Simulation summary

With PBEsol, we obtain for a (100)-oriented surface of monoclinic silver copper aluminum oxide (AgCu2Al3O6) (#12) (19.4 Å thick film) a mean distance to the nearest neighbour of 1.860 Å, a distance between the film's outermost nuclei of 18.87 Å and a shortest distance between two atoms of 1.690 Å.

Calculations on a (100)-oriented surface of tetragonal Ta-W-Mo compound TaWMo (#107) (6.4 Å thick film) with PBEsol yield a mean distance to the nearest neighbour of 2.609 Å, a distance between the film's outermost nuclei of 4.818 Å and a shortest distance between two atoms of 2.526 Å.

With PBE, we obtain for the (100) surface of Co2GeSi (P21) (13.6 Å film) a mean distance to the nearest neighbour of 2.337 Å, a distance between the film's outermost nuclei of 12.30 Å and a shortest distance between two atoms of 2.282 Å.

With PBE, we obtain for the (0001) surface of hcp Pd (P63/mmc) (13.9 Å film) a mean distance to the nearest neighbour of 2.768 Å, a distance between the film's outermost nuclei of 11.55 Å and a shortest distance between two atoms of 2.768 Å.

Calculations on a (100)-oriented surface of rutile-type iridium dioxide (9.0 Å thick film) with PBEsol yield a mean distance to the nearest neighbour of 1.946 Å, a distance between the film's outermost nuclei of 8.675 Å and a shortest distance between two atoms of 1.934 Å.

Calculations on a (10-10)-oriented surface of hexagonal indium aluminum oxide (InAlO3) (#194) (8.5 Å thick film) with PBEsol yield a mean distance to the nearest neighbour of 1.905 Å, a distance between the film's outermost nuclei of 7.662 Å and a shortest distance between two atoms of 1.749 Å.

Calculations on a sheet of 3R-MoS2 (R3m) (3 layers) with PBE+D3(BJ) yield a mean distance to the nearest neighbour of 2.400 Å, a height between the outermost atoms of 15.16 Å and a mean spacing of the layers of 6.014 Å.

Calculations on the (100) surface of Ti2GeSi3 (C2) (4.2 Å film) with PBEsol yield a mean distance to the nearest neighbour of 2.460 Å, a distance between the film's outermost nuclei of 2.440 Å and a shortest distance between two atoms of 2.405 Å.

With r2SCAN, we obtain for a (11-20)-oriented surface of Nb2CSb MAX phase (6.6 Å thick film) a mean distance to the nearest neighbour of 2.311 Å, a distance between the film's outermost nuclei of 5.788 Å and a shortest distance between two atoms of 2.119 Å.

Calculations on a (010)-oriented surface of orthorhombic hafnium molybdenum silicide (HfMoSi) (#62) (6.9 Å thick film) with PBEsol yield a mean distance to the nearest neighbour of 2.557 Å, a distance between the film's outermost nuclei of 5.468 Å and a shortest distance between two atoms of 2.485 Å.

With PBE, we obtain for the (010) surface of IrPtSi2 (Pmc21) (12.2 Å film) a mean distance to the nearest neighbour of 2.394 Å, a distance between the film's outermost nuclei of 10.91 Å and a shortest distance between two atoms of 2.351 Å.

Calculations on a (11-20)-oriented surface of hexagonal tungstic oxide (#191) (5.0 Å thick film) with r2SCAN yield a mean distance to the nearest neighbour of 1.807 Å, a distance between the film's outermost nuclei of 5.074 Å and a shortest distance between two atoms of 1.722 Å.